CdBi2O6 (C2), on the lattice of ZnBi2O6 | DFT (r2SCAN) (remark: doubtful: the gap is so narrow that the bands may be crossed or inverted) | computed band-gap energy: 0.04 eV
tetragonal HfYGe (P4/nmm) | DFT (r2SCAN) | formation energy: -0.76 eV per atom
trigonal Ca<sub>2</sub>TeF<sub>2</sub> (P-3m1) | r2SCAN+SOC | atomic volume: 20.9 Å^3/atom
monoclinic MnCr<sub>2</sub> (C2/m), -1.5% biaxial strain in the (010) plane | DFT (r2SCAN) | lattice parameter a: 8.703 Å | cell length b: 2.831 Å | lattice parameter c: 5.532 Å | crystal density: 8.169 g/cm^3 | mean nearest-neighbor separation: 2.389 Å | smallest first-neighbour distance of chromium: 2.387 Å
half-Heusler NiTiGe (F-43m) | DFT (LDA) | effective mass of electrons: 0.87 m_0
C2N2Te3 (Pnma), +3.6% biaxial strain in the (100) plane | mTASK | effective mass of electrons: 0.70 m_0
tetragonal PdCo<sub>2</sub>GeSi<sub>2</sub> (P4/mmm) | PBEsol+DMFT | maximum dynamically screened moment of a d shell in the paramagnetic state: 0.308 μ_B | largest unscreened (instantaneous) d-shell local moment: 1.348 μ_B | effective mass enhancement: 1.519
tetragonal Sb<sub>8</sub>O<sub>8</sub>Te<sub>3</sub>S (P4/mmm) | DFT (r2SCAN) | electronic DOS in a window of about ±0.4 eV centered on the Fermi energy: 0.127 states/eV per atom
cubic Pd<sub>2</sub>La (Fd-3m) | DFT-PBEsol (remark: doubtful: two programs disagree under PBEsol) | atomic volume: 19.4 Å^3/atom
monoclinic Zn<sub>2</sub>SeTe (Cm) | DFT (LDA) | effective mass of electrons: 0.07 m_0
cubic xenon (Im-3m) | HSEsol (remark: doubtful) | harmonic mean of the directional hole effective masses: 2.019 m_0
cubic Ti<sub>3</sub>Fe<sub>4</sub>Si (Im-3m) | hybrid DFT (HSE06) | electronic DOS in a window of about ±0.2 eV centered on the Fermi energy: 0.059 states/eV per atom
orthorhombic Pb<sub>4</sub>Au<sub>3</sub>SrBaAs (Pmm2) | DFT (LDA) | atomic volume: 26.9 Å^3/atom
tetragonal Bi<sub>5</sub>AlBa<sub>2</sub> (I4mm) | DFT-PBEsol | lowest Γ-point phonon frequency excluding acoustic modes (imaginary reported as negative): 25.39 cm⁻¹
tetragonal ZnPd<sub>6</sub>Ta (P4/mmm) | MS-B86bl | electronic DOS in a window of about ±0.2 eV centered on the Fermi energy: 0.433 states/eV per atom
tetragonal La<sub>3</sub>Si<sub>2</sub> (P4/mbm) | hybrid DFT (HSE06) | formation energy: -0.72 eV per atom
C11H17NSe3 (P1) | HSE06+D3 (remark: doubtful: the cell isn't fully relaxed) | computed band-gap energy: 3.68 eV
monoclinic C<sub>8</sub>H<sub>8</sub>BrNO<sub>2</sub> (P2<sub>1</sub>), +2.25% shear strain between [100] and [010] | HSE06+D3(BJ) | computed band-gap energy: 3.35 eV
orthorhombic dimagnesium titanate (Imma) | mBJ | computed direct band gap: 4.464 eV
trigonal Ag<sub>3</sub>Co<sub>4</sub>Ir (P3m1) | DFT-PBEsol | total magnetic moment per atom: 0.87 Bohr magnetons per atom
Cs4Tl4Te4SeS (P-1), -0.75% biaxial strain in the (001) plane | DFT (r2SCAN) | maximum first-shell S–neighbour separation r<sub>max</sub>: 2.639 Å | ε<sub>zz</sub> (z normal to the (001) plane): 0.745 %
MoTi3S4Se4 (P3m1) | SCAN+rVV10 | electronic DOS in a window of about ±0.4 eV centered on the Fermi energy: 0.367 states/eV per atom
rhombohedral CuLi<sub>3</sub>F<sub>6</sub> (R3) | DFT-PBEsol | atomic volume: 9.6 Å^3/atom
orthorhombic Al<sub>2</sub>Ga<sub>2</sub>ZnMgO<sub>8</sub> (Imm2), -1.5% biaxial strain in the (001) plane | hybrid DFT (HSE06) | maximum first-shell Mg–neighbour separation r<sub>max</sub>: 1.957 Å | ε<sub>zz</sub> (z normal to the (001) plane): 1.698 %